DFT results

Task: estimate the ωB97M-V//ωB97X-D3(BJ) result for gaseous GaMe(SiMe3) (name: methyl(trimethylsilyl)gallium).
Answer: weight of Ga-centered 4p orbitals in the vertical-ionization hole orbital 52 %, weight of Ga-centered 4s orbitals in the vertical-ionization hole orbital 14 %, weight of Si-centered 3p orbitals in the vertical-ionization hole orbital 9 %, weight of C-centered 2p orbitals in the vertical-ionization hole orbital 8 %, weight of H-centered 1s orbitals in the vertical-ionization hole orbital 4 % and vacated-MO fraction outside the free atoms' occupied AO shells (vertical ionization) 8 %

Q: What does ωB97M-V//ωB97X-D3(BJ) give for gaseous GaMe2(NMe3) (name: dimethyl(trimethylamine)gallium)?
A: The weight of Ga-centered 4p orbitals in the vertical-ionization hole orbital is 47 %, the weight of Ga-centered 4s orbitals in the vertical-ionization hole orbital is 22 %, the weight of C-centered 2p orbitals in the vertical-ionization hole orbital is 13 %, the weight of H-centered 1s orbitals in the vertical-ionization hole orbital is 6 %, the vacated-MO fraction outside the free atoms' occupied AO shells (vertical ionization) is 8 % and the RMS radius of the orbital vacated by vertical ionization is 1.9 angstrom.

Q: What does ωB97M-V//ωB97X-D3(BJ) give for gaseous Ga(NMe3) (name: (trimethylamine)gallium)?
A: The weight of Ga-centered 4p orbitals in the vertical-ionization hole orbital is 93 %, the vacated-MO fraction outside the free atoms' occupied AO shells (vertical ionization) is 6 % and the RMS radius of the orbital vacated by vertical ionization is 2.1 angstrom.

Task: estimate the ωB97M-V//ωB97X-D3(BJ) result for gaseous GaHI (name: hydridoiodogallium).
Answer: weight of Ga-centered 4p orbitals in the vertical-ionization hole orbital 31 %, weight of Ga-centered 4s orbitals in the vertical-ionization hole orbital 25 %, weight of I-centered 5p orbitals in the vertical-ionization hole orbital 23 %, weight of H-centered 1s orbitals in the vertical-ionization hole orbital 14 %, vacated-MO fraction outside the free atoms' occupied AO shells (vertical ionization) 7 % and RMS radius of the orbital vacated by vertical ionization 2.0 angstrom

Task: estimate the ωB97M-V//ωB97X-D3(BJ) result for gaseous GaMeEt (name: ethyl(methyl)gallium).
Answer: weight of Ga-centered 4p orbitals in the vertical-ionization hole orbital 40 %, weight of Ga-centered 4s orbitals in the vertical-ionization hole orbital 23 %, weight of C-centered 2p orbitals in the vertical-ionization hole orbital 20 %, weight of H-centered 1s orbitals in the vertical-ionization hole orbital 6 %, vacated-MO fraction outside the free atoms' occupied AO shells (vertical ionization) 8 % and RMS radius of the orbital vacated by vertical ionization 1.9 angstrom

Q: What does ωB97M-V//ωB97X-D3(BJ) give for gaseous Ga(allyl)Me (name: (allyl)(methyl)gallium)?
A: The weight of Ga-centered 4p orbitals in the vertical-ionization hole orbital is 37 %, the weight of C-centered 2p orbitals in the vertical-ionization hole orbital is 27 %, the weight of Ga-centered 4s orbitals in the vertical-ionization hole orbital is 22 %, the weight of H-centered 1s orbitals in the vertical-ionization hole orbital is 4 %, the vacated-MO fraction outside the free atoms' occupied AO shells (vertical ionization) is 7 % and the RMS radius of the orbital vacated by vertical ionization is 2.0 angstrom.